Computed values

DFT-HSE06 predicts that the (110) surface of Sr2ZnPAs (Cmc21) (8.2 Å film) has a surface formation energy of 0.84 J m-2.
DFT-r2SCAN gives Li on the Ni site in cubic perovskite rubidium nickel fluoride (1 of 6 replaced) (remark: doubtful: the run may have ended in a false, metastable or unconverged electronic or spin state) an avg. dopant–NN distance (6 neighbors) of 2.136 angstrom.
DFT-r2SCAN predicts that a neutral N interstitial in RhPt2Zn4 (I4/mmm) (28-atom cell) has an electronic DOS in a window of about ±0.4 eV centered on the Fermi energy of 0.288 states/eV per atom.
DFT-PBEsol gives a (100)-oriented surface of triclinic V<sub>2</sub>AgO<sub>6</sub> (P-1, #2) (film thickness 10.4 Å) a surface formation energy of 0.38 J m-2.